First-principles data

Calculations on Ge₂Si (001) (No. 15) (9.7 Å slab, dangling bonds saturated with H) with HSE06@PBE yield a calculated band gap E_g of 1.59 eV.

With r2SCAN+D3(BJ)-ATM, we obtain for a sheet of 2H-SnS2 (P-3m1) (5 layers) a calculated band gap E_g of 1.88 eV. In experiments on SnS2 (P-3m1), the band gap is 2.27 eV (monolayer).